1. rhombohedral Mo₂Ti₃ScC₆ in R3̄m: r2SCAN meta-GGA phonon-limited resistivity at 300 K along the best direction in r2SCAN 87.04 μΩ cm, ratio of the highest to the lowest resistivity by direction in r2SCAN 2.51, phonon-limited resistivity at 77 K by Ziman's formula in r2SCAN 8.08 μΩ cm, rise of the phonon-limited resistivity with temperature at 300 K in r2SCAN 0.468 % per K, Drude lifetime of the electrons at 300 K in r2SCAN 5.9 fs, plasma energy in r2SCAN 2.77 eV
2. monoclinic Mo₂WKTe₃ in P2₁/m: r2SCAN meta-GGA phonon-limited resistivity at 300 K along the best direction in r2SCAN 87.15 μΩ cm, ratio of the highest to the lowest resistivity by direction in r2SCAN 256.32, phonon-limited resistivity at 77 K by Ziman's formula in r2SCAN 42.46 μΩ cm, rise of the phonon-limited resistivity with temperature at 300 K in r2SCAN 0.359 % per K, Drude lifetime of the electrons at 300 K in r2SCAN 7.7 fs, plasma energy in r2SCAN 1.59 eV
3. tetragonal Au₉PdMgSc₄ in I4: r2SCAN meta-GGA phonon-limited resistivity at 300 K along the best direction in r2SCAN 17.19 μΩ cm, ratio of the highest to the lowest resistivity by direction in r2SCAN 1.10, phonon-limited resistivity at 77 K by Ziman's formula in r2SCAN 3.47 μΩ cm, rise of the phonon-limited resistivity with temperature at 300 K in r2SCAN 0.353 % per K, Drude lifetime of the electrons at 300 K in r2SCAN 17.9 fs, plasma energy in r2SCAN 3.87 eV
4. HfGeTe in P4/nmm: r2SCAN meta-GGA phonon-limited resistivity at 300 K along the best direction in r2SCAN 11.24 μΩ cm, ratio of the highest to the lowest resistivity by direction in r2SCAN 16.66, phonon-limited resistivity at 77 K by Ziman's formula in r2SCAN 2.35 μΩ cm, rise of the phonon-limited resistivity with temperature at 300 K in r2SCAN 0.366 % per K, Drude lifetime of the electrons at 300 K in r2SCAN 22.1 fs, plasma energy in r2SCAN 3.68 eV
5. monoclinic IrRhLa₂B₂ in P2₁: r2SCAN meta-GGA phonon-limited resistivity at 300 K along the best direction in r2SCAN 75.59 μΩ cm, ratio of the highest to the lowest resistivity by direction in r2SCAN 2.46, phonon-limited resistivity at 77 K by Ziman's formula in r2SCAN 16.23 μΩ cm, rise of the phonon-limited resistivity with temperature at 300 K 0.387 % per K, Drude lifetime of the electrons at 300 K in r2SCAN 17.0 fs, plasma energy in r2SCAN 1.73 eV
6. orthorhombic V₄TiB₆ in Cmmm: r2SCAN meta-GGA phonon-limited resistivity at 300 K along the best direction in r2SCAN 11.67 μΩ cm, ratio of the highest to the lowest resistivity by direction in r2SCAN 1.24, phonon-limited resistivity at 77 K by Ziman's formula in r2SCAN 0.49 μΩ cm, rise of the phonon-limited resistivity with temperature at 300 K 0.500 % per K, Drude lifetime of the electrons at 300 K in r2SCAN 31.8 fs, plasma energy in r2SCAN 3.39 eV
7. trigonal Mg₇Sc₃N₂ in P3̄m1: r2SCAN meta-GGA phonon-limited resistivity at 300 K along the best direction in r2SCAN 10.86 μΩ cm, ratio of the highest to the lowest resistivity by direction in r2SCAN 5.61, phonon-limited resistivity at 77 K by Ziman's formula in r2SCAN 1.66 μΩ cm, rise of the phonon-limited resistivity with temperature at 300 K in r2SCAN 0.397 % per K, Drude lifetime of the electrons at 300 K in r2SCAN 17.0 fs, plasma energy in r2SCAN 4.39 eV
8. rhombohedral ordered Hf₀.₅Zr₀.₅N in R3̄m: r2SCAN meta-GGA phonon-limited resistivity at 300 K along the best direction in r2SCAN 17.51 μΩ cm, ratio of the highest to the lowest resistivity by direction in r2SCAN 1.22, phonon-limited resistivity at 77 K by Ziman's formula in r2SCAN 2.22 μΩ cm, rise of the phonon-limited resistivity with temperature at 300 K in r2SCAN 0.410 % per K, Drude lifetime of the electrons at 300 K in r2SCAN 4.2 fs, plasma energy in r2SCAN 7.88 eV
9. AuCu3-type Ga₃Sc: r2SCAN meta-GGA phonon-limited resistivity at 300 K along the best direction in r2SCAN 12.63 μΩ cm, ratio of the highest to the lowest resistivity by direction in r2SCAN 1.00, phonon-limited resistivity at 77 K by Ziman's formula in r2SCAN 1.93 μΩ cm, rise of the phonon-limited resistivity with temperature at 300 K in r2SCAN 0.364 % per K, Drude lifetime of the electrons at 300 K in r2SCAN 7.6 fs, plasma energy in r2SCAN 7.13 eV
10. tetragonal AuPt₂CaB in P4mm: r2SCAN meta-GGA phonon-limited resistivity at 300 K along the best direction in r2SCAN 7.42 μΩ cm, ratio of the highest to the lowest resistivity by direction in r2SCAN 1.04, phonon-limited resistivity at 77 K by Ziman's formula in r2SCAN 1.31 μΩ cm, rise of the phonon-limited resistivity with temperature at 300 K in r2SCAN 0.383 % per K, Drude lifetime of the electrons at 300 K 37.7 fs, plasma energy in r2SCAN 4.12 eV
11. HfAl2Ge in I4/mmm: r2SCAN meta-GGA phonon-limited resistivity at 300 K along the best direction in r2SCAN 16.16 μΩ cm, ratio of the highest to the lowest resistivity by direction in r2SCAN 1.46, phonon-limited resistivity at 77 K by Ziman's formula in r2SCAN 3.20 μΩ cm, rise of the phonon-limited resistivity with temperature at 300 K in r2SCAN 0.366 % per K, Drude lifetime of the electrons at 300 K 9.4 fs, plasma energy in r2SCAN 5.05 eV
12. tetragonal MoNb₂Se in P4/nmm: r2SCAN meta-GGA phonon-limited resistivity at 300 K along the best direction in r2SCAN 58.12 μΩ cm, ratio of the highest to the lowest resistivity by direction in r2SCAN 5.61, phonon-limited resistivity at 77 K by Ziman's formula in r2SCAN 12.55 μΩ cm, rise of the phonon-limited resistivity with temperature at 300 K in r2SCAN 0.362 % per K, Drude lifetime of the electrons at 300 K in r2SCAN 6.8 fs, plasma energy in r2SCAN 3.01 eV